Simulation summary

TaZrSi (space group P4/nmm) / optB88-vdW (remark: doubtful: it includes the strain energy of another functional's geometry) / formation energy: -0.65 eV/atom
Al5Sb3Se3 (space group Pmm2) / PET-OMAD-S+D3(BJ) (machine-learned potential) / formation energy: -0.31 eV/atom
AgAu3 (space group P-6m2) / DFT (LDA) (remark: doubtful: it includes the strain energy of another functional's geometry) / formation energy: 0.01 eV/atom
TaWB (space group P4/mbm) / DFT-r2SCAN / formation energy: -0.47 eV/atom
Sn2Sb2Se5 (space group P-3m1) / r²SCAN+rVV10 / formation energy: -0.34 eV/atom [expt.: Sn2Sb2Se5 (phase not stated): formation enthalpy = -338.6 kJ/mol (298 K, EMF)]
Mo5Nb2Ti (space group I4/mmm) / DFT-r2SCAN / formation energy: -0.11 eV/atom
Zr3S (space group I-4) / PET-OMat-S (machine-learned potential) / formation energy: -0.78 eV/atom
PbSn2GeSeTe3 (space group Pm) / DFT-r2SCAN (remark: doubtful: it includes the strain energy of another functional's geometry) / formation energy: -0.27 eV/atom
MgPb5TeSe3S2 (space group I4mm) / DFT-HSE06 / formation energy: -0.63 eV/atom
K5RbP2 (space group P3m1) / DFT-HSE06 / formation energy: -0.23 eV/atom
Sn2RhZnSr (space group P4/nmm) / MACE-MPA-0 (machine-learned potential) / formation energy: -0.53 eV/atom
SrAgBiSe3 (space group P21/m) / DFT-r2SCAN / formation energy: -0.98 eV/atom
In5GaN4Sb2 (space group Cm) / DFT-HSE06 / formation energy: 0.17 eV/atom
Zr6Hf2SiCN4 (space group C2) / DFT-PBEsol / formation energy: -1.25 eV/atom
Al5NiPdSr (space group Imm2) / DFT-HSE06 (remark: doubtful: it includes the strain energy of another functional's geometry) / formation energy: -0.62 eV/atom
Sn4Si3Ge5 (space group Cm) / LAK (remark: doubtful: it includes the strain energy of another functional's geometry) / formation energy: 0.14 eV/atom
Ga3In5Te4Se4 (space group Cm), 2D sheet, 1-layer / rVV10 / formation energy: -0.21 eV/atom
Ga2Zn3MgP2N8 (space group P1) / DFT-PBEsol / formation energy: -0.62 eV/atom
Bi2CdK4 (space group R-3m) / DFT-PBEsol / formation energy: -0.34 eV/atom
In2Cu3 (space group P-3m1) / DFT-PBEsol / formation energy: 0.02 eV/atom
MnNiSe2S2 (space group Cm) / PET-OMat-S (machine-learned potential) (remark: doubtful: it includes the strain energy of another functional's geometry) / formation energy: -0.36 eV/atom
Hg3CdS2TeSe (space group Imm2) / PET-OMAD-S (machine-learned potential) / formation energy: -0.25 eV/atom
Hf2S3Se (space group P-3m1), 2D sheet, 1-layer / r²SCAN+D3(BJ) / formation energy: -1.73 eV/atom
Al2MgSe2S2 (space group C2) / DFT-HSE06 / formation energy: -1.21 eV/atom
Ni2RuW (space group I-4m2) / DFT-r2SCAN / formation energy: -0.02 eV/atom
Ru4Al5Ge (space group Cmmm) / DFT (LDA) (remark: doubtful: it includes the strain energy of another functional's geometry) / formation energy: -0.61 eV/atom
AlGa4In (space group C2/m) / BEEF-vdW (remark: doubtful: it includes the strain energy of another functional's geometry) / formation energy: 0.09 eV/atom
Y2ScZr3N6 (space group C2/m) / PET-OMat-S (machine-learned potential) / formation energy: -1.85 eV/atom
AgLa2As2O (space group C2/m) / PBEsol+D3(BJ) (remark: doubtful: it includes the strain energy of another functional's geometry) / formation energy: -1.72 eV/atom
Ni3CoPd2Fe2Mn4 (space group I4mm) / SevenNet-l3i5 (machine-learned potential) / formation energy: -0.06 eV/atom
VB3 (space group R-3m) / PET-MAD-S 1.6 (machine-learned potential) / formation energy: -0.54 eV/atom
Ag6Ga4Al2Se9S3 (space group P1) / PET-OMat-S+D3(BJ) (machine-learned potential) / formation energy: -0.50 eV/atom